Simulation summary

Within PET-OMat-S (machine-learned potential), CsMgBiBr6 in P312 is found to have an atomic volume of 41.9 Å3/atom.
Within r2SCAN meta-GGA, Mg3Sc2Ru in P4/mmm is found to have an atomic volume of 20.9 Å3/atom.
CaCu2GaAl in I-4m2 was studied in r2SCAN meta-GGA, where its atomic volume equals 17.5 Å3/atom.
TiMo2Si6 in C222 was studied in r2SCAN meta-GGA, where its atomic volume equals 13.5 Å3/atom.
Y2PtP in Amm2 was studied in DFT-LDA, where its atomic volume equals 20.5 Å3/atom.
BaSr3Mg2AsP3 in Cm was studied in DFT (PBEsol), where its atomic volume equals 27.5 Å3/atom.
Within HSE06+D3(BJ), germanium ditelluride in P21/c (under 6 GPa) is found to have an atomic volume of 25.3 Å3/atom.
Within SevenNet-0 (machine-learned potential), Ca2AuCuP2 in P-6m2 is found to have an atomic volume of 19.9 Å3/atom.